Compound	Symmetry	System	Functional	Remark	Result
Ce3IBr7	P3m1	-	r2SCAN+rVV10	-	E_form -1.98 eV atom⁻¹
6H-Ba3Cr2WO9	P6_3/mmc	(11-20) facet, outermost layer 2 O, subsurface O	r2SCAN+U	-	position of filled surface states above the valence band edge 0.18 eV; E_CBM − ESS (lowest unoccupied surface state) 0.28 eV; average surface stress (fxx + fyy)/2 (positive in tension) 0.3 N/m
Y2FeCrO6 (yttrium iron chromium oxide)	P2_1/c	(10-1) facet, outermost layer O, subsurface 2 O and Y	r2SCAN+U	-	E_CBM − ESS (lowest unoccupied surface state) 0.25 eV; average surface stress (fxx + fyy)/2 (positive in tension) 4.1 N/m
PtSO4	Ibam	-	r2SCAN+rVV10	-	monolayer electron affinity 5.45 eV; layer height h from lowest to highest nucleus 1.82 angstrom; layer-to-layer distance in the crystal 4.14 angstrom; minimum interlayer atom–atom distance 2.89 angstrom
β-Ga2O3	C2/m	N_O-Zr_Ga pair	r2SCAN	-	ε(+/2+) − Ev 0.34 eV; ε(0/+) − Ev 0.96 eV
La2TiO5	Pnma	(001) surface, ending in O over La, from the bulk band edges	r2SCAN	-	CBM depth below vacuum 1.52 eV
CuZn2AlSe4 (copper zinc aluminum selenide)	I-42m	Si_Al center	r2SCAN with HSE06 band edges	further charges may be stable	E_ZPL (hole capture, initial charge -1) 2.00 eV; Franck-Condon shift dFC for capture of a hole by a center of charge -1 0.93 eV; PL peak position for radiative hole capture by the -1 charge state 1.07 eV; full width at half maximum of the emission band at 300 K for hole capture at charge -1 0.52 eV
BiCuO2	P21/m	Pr on Bi's site, in the growth that favours it most	r2SCAN+rVV10 with HSE06 band edges	-	formation energy at the VBM for charge state 0 0.44 eV
Mg6GeO8	Fm-3m	Mg on Ge's site	HSE06	further charges may be stable	ε(2-/-) − Ev 1.93 eV; Ec − ε(2-/-) 4.26 eV
Ca3Cu2Al7	R-3m	(0001) surface, ending in Al over Ca	r2SCAN	-	WF 3.72 eV
wurtzite GaN	-	Ge_Ga-F_i pair	HSE06	-	ε(0/2+) − Ev 0.21 eV; Ec − ε(0/2+) 2.99 eV
Sr3WO6	C2/m	(110) surface, ending in half a plane of Sr over O, from the bulk band edges	HSE06	-	E_vac − E_VBM 4.42 eV
ordered Mg0.2Cd0.8Te	I-4m2	In_Cd center, Wyckoff 4e, fractional coordinates (0, 0, 0.2), defect formation energy minimized over allowed chemical potentials	r2SCAN+rVV10 with HSE06 band edges	further charges may be stable	formation energy at the VBM for charge state +1 -0.90 eV; formation energy at the VBM for charge state -1 2.75 eV
Tb-Pd-In compound TbPdIn	P-62m	(10-10) facet, outermost layer half a layer of TbPdIn, subsurface In	r2SCAN	-	surface energy 1.31 J/m^2
zinc-blende GaP	F-43m	vacancy-mediated Zn diffusion on the Ga sublattice, q=-4	r2SCAN	The guest and the vacancy have formal charges of one sign, so they may repel, and be kept together only by the definition	migration barrier for 3D diffusion 2.04 eV; energy at the top of the highest solute-atom jump 1.70 eV
Tl2Cu2Hf3Se8 (thallium copper hafnium selenide)	C2/m	(001) facet, outermost layer Se, subsurface Hf and Se, from the bulk band edges	r2SCAN+rVV10	-	CBM depth below vacuum 4.59 eV
Ho5Ge3C	P6_3/mcm	(10-10) facet, outermost layer Ge, subsurface Ho	r2SCAN	-	average surface stress (fxx + fyy)/2 (positive in tension) 0.3 N/m
Li3Sr3Ni4N4 (lithium strontium nickel nitride)	Immm	-	r2SCAN	-	minimum nickel–nitrogen bond distance d_min 1.75 angstrom; minimum lithium–nitrogen bond distance d_min 2.00 angstrom; minimum strontium–nitrogen bond distance d_min 2.63 angstrom
Mn3V(PO4)6	R3	(10-11) facet, outermost layer half a layer of O, subsurface O and Mn and, on the other side, outermost layer half a layer of O, subsurface O and PO	r2SCAN	-	surface energy averaged over both terminations 1.06 J/m^2; mean direction-averaged surface stress (tensile positive) 0.3 N/m
schafarzikite-type MgSb2O4	-	Ni_Mg center	r2SCAN with HSE06 band edges	-	ε(0/+) − Ev 0.67 eV; donor ionization energy (0/+) 2.75 eV
LaMg2NbN4 (lanthanum magnesium niobium nitride)	Pmn2_1	Ti_Nb center	r2SCAN with HSE06 band edges	-	ε(2+/3+) − Ev 0.37 eV; Ec − ε(2+/3+) 3.13 eV; acceptor ionization energy (-/0) 0.87 eV; Ec − ε(-/0) 2.63 eV
Ti-Rh-In compound TiRh4In3	I4/mmm	(114) facet, outermost layer TiRh4In3, subsurface TiRh4In3	r2SCAN	-	outward relaxation of surface Rh atoms relative to the slab center -0.17 angstrom; outward relaxation of surface Ti atoms relative to the slab center -0.20 angstrom
Rb4Th2(P2Se6)3	P-1	V_Rb center, 2i site at (0.3, 0.83, 0.65), under the growth conditions most favorable for the defect	r2SCAN+rVV10 with HSE06 band edges	further charges may be stable	formation energy (EF = Eg/2) 0.02 eV
HgCdTeS	R3m	(01-12) surface, ending in half a plane of Cd over Hg and, on the other side, ending in half a plane of Cd over TeS	r2SCAN+rVV10	-	surface energy averaged over both terminations 0.40 J/m^2; mean direction-averaged surface stress (tensile positive) 0.4 N/m